DFT results

CHOH(ads) on F-precovered Mo(110) with an F areal density of 7.1 × 10^14 cm⁻², supercell area of 1.12 nm² | rev-vdW-DF2 (remark: this method missed its lab check on clean surfaces; the layer rearranges into a higher form than its reference, and a lower one may exist; an adsorbed state may be short-lived) | coverage-induced change in adsorption energy from the clean surface (positive if weaker) 0.39 eV